orthorhombic Cu2SiSe3(100) slab (Cmc2_1), 5.7 Å film; HISS; E_vac − E_VBM: 6.08 eV
Sn2Ge6S4Te3Se (Cm); HSE06; calculated electronic band gap: 0.37 eV
SnGe8C (Cm), Al substituting for Ge (site 4 of 8), 1 in 24; r2SCAN; substitutional energy: 0.30 eV
PtOF2, Cl_{F} (2-fold site) in a sheet, 1 in 16; LDA (remark: doubtful); conduction band minimum below the vacuum level: 7.82 eV
orthorhombic NbMoSn2S8 (Pmm2), Nb_{Sn}[0] (site 2 of 2), 24-atom cell; rVV10; electronic density of states near the Fermi level (within about 0.4 eV): 0.544 states/eV per atom
orthorhombic Ca2Ni(010) slab (Pnma), 9.9 Å film; HSE12s (remark: doubtful: it includes the strain energy of another functional's geometry); surface energy γ: 0.68 J m⁻²
triclinic Co4Se4BrCl3 (P1); SCAN+rVV10 (remark: doubtful); average electron effective mass: 0.73 m₀
rhombohedral NaSr3RuO6 (R-3c), Mn_{Ru}, 1 in 4; r2SCAN (remark: not the ground state); unit-cell parameter a: 9.598 angstrom; lattice constant c: 11.48 angstrom; doped-site bond distance d_avg, averaged over the 6 nearest neighbours: 1.946 angstrom; change in average atomic volume: -0.950 %